| crystal | case | method | remark | thermochemical reaction threshold ΔE(0 K) [eV] |
|---|---|---|---|---|
| gas-phase dissociative electron attachment e⁻ + ZnEt2(OMe2) → ZnEt(OMe2) + C2H5⁻ | - | B2GP-PLYP-D3(BJ)//ωB97X-D3(BJ) | not checked against measurements | 3.18 |
| electron-impact cracking of HfCl₄(PH₃) gas to HfCl₃(PH₃)⁺ + Cl + 2e⁻ | - | PBE0-D3(BJ)//ωB97X-D3(BJ) | not checked against measurements | 11.14 |
| gas-phase electron-impact dissociative ionization e + Mo(C₆H₆)₂ → Mo(C₆H₆)⁺ + C₆H₆ + 2e | - | B2GP-PLYP-D3(BJ)//ωB97X-D3(BJ) | not checked against measurements | 9.73 |
| the gas-phase dissociative electron attachment e⁻ + ZnEt2(NCMe) → ZnEt(NCMe) + C2H5⁻ | NCMe: acetonitrile | PBE0-D3(BJ)//ωB97X-D3(BJ) | not checked against measurements | 3.03 |
| gas-phase dissociative electron attachment e⁻ + WF6(NHMe2) → WF5(NHMe2) + F⁻ | - | r2SCAN-D4//ωB97X-D3(BJ) | not checked against measurements | 1.06 |
| fragmentation of an isolated As(SH)₂ molecule into As(SH)⁻ and SH upon electron attachment | - | B2GP-PLYP-D3(BJ)//ωB97X-D3(BJ) | not checked against measurements | 1.25 |
| reaction CH₂I₂(g) + e⁻ → CHI₂⁻(g) + H(g) | - | ωB97M-V//ωB97X-D3(BJ) | not checked against measurements | 2.21 |
| gas-phase dissociative ionization e⁻ + Ru(acac)2(CO)2 → Ru(acac)2(CO)⁺ + CO + 2 e⁻ | acac: acetylacetonato | B2GP-PLYP-D3(BJ)//ωB97X-D3(BJ) | not checked against measurements | 8.78 |
| gas-phase dissociative ionization e⁻ + Mo(O)Et → MoEt + O⁺ + 2 e⁻ | - | r2SCAN-D4//ωB97X-D3(BJ) | not checked against measurements | 19.85 |
| electron-impact ion-pair formation from gas-phase PbI₃ giving rearranged PbI₂⁺ and I⁻ | - | B2GP-PLYP-D3(BJ)//ωB97X-D3(BJ) | not checked against measurements | 6.27 |
| electron-impact ion-pair formation from gas-phase MoH₂F₃ giving rearranged MoH₂F₂⁺ and F⁻ | - | PBE0-D3(BJ)//ωB97X-D3(BJ) | not checked against measurements | 10.06 |
| the gas-phase ion-pair formation e⁻ + SbO2(OH) → SbO2⁺ + OH⁻ + e⁻ | - | B2GP-PLYP-D3(BJ)//ωB97X-D3(BJ) | not checked against measurements; a ground state's spin is unsure | 11.41 |
| H⁻ + Ge(NH₂)₂⁺ ion-pair channel of gas-phase GeH(NH₂)₂ under electron impact | - | ωB97M-V//ωB97X-D3(BJ) | not checked against measurements | 9.03 |
| gas-phase dissociative electron attachment e⁻ + SnMe(OH)2 → Sn(OH)2 + CH3⁻ | - | CCSD(T)//ωB97X-D3(BJ) | not checked against measurements | 0.68 |
| fragmentation of an isolated Mo(CO)₄(OH₂) molecule into Mo(CO)₃(OH₂)⁻ and CO upon electron attachment | - | PBE0-D3(BJ)//ωB97X-D3(BJ) | not checked against measurements | 0.67 |
| the gas-phase dissociative electron attachment e⁻ + GeF(OH)2 → Ge(OH)2 + F⁻ | - | PBE0-D3(BJ)//ωB97X-D3(BJ) | not checked against measurements | -0.11 |
| gas-phase dissociative electron attachment e⁻ + Si(iBu)Cl2 → Si(iBu)Cl + Cl⁻ | - | B2GP-PLYP-D3(BJ)//ωB97X-D3(BJ) | not checked against measurements | -0.09 |
| gas-phase ion-pair formation e⁻ + SnMe2(SiH3) → SnMe2⁺ + SiH3⁻ + e⁻ | - | CCSD(T)//ωB97X-D3(BJ) | not checked against measurements | 7.99 |
| gas-phase dissociative electron attachment e⁻ + VCl3(OEt) → VCl2(OEt) + Cl⁻ | - | PBE0-D3(BJ)//ωB97X-D3(BJ) | not checked against measurements | -0.40 |
| process ReH₄(g) + e⁻ → ReH₃(g) + H⁺(g) + 2e⁻ | - | ωB97M-V//ωB97X-D3(BJ) | not checked against measurements; a ground state's spin is unsure | 16.29 |
| gas-phase dissociative ionization e⁻ + EtSH → CH3CH2S + H⁺ + 2 e⁻ | parent molecule: ethanethiol | CCSD(T)//ωB97X-D3(BJ) | not checked against measurements | 17.28 |
| the gas-phase ion-pair formation e⁻ + HfCl3(NHtBu) → HfCl3⁻ + NHtBu⁺ (rearranged) + e⁻ | - | PBE0-D3(BJ)//ωB97X-D3(BJ) | not checked against measurements | 8.19 |
| gas-phase ion-pair formation e⁻ + HfCp2(NH2) → HfCp2⁺ + NH2⁻ + e⁻ | - | ωB97M-V//ωB97X-D3(BJ) | not checked against measurements | 9.19 |
| the gas-phase dissociative ionization e⁻ + La(OMe) → La⁺ + OCH3 + 2 e⁻ | - | CCSD(T)//ωB97X-D3(BJ) | not checked against measurements; an atom's spin-orbit lowering may be too small | 10.72 |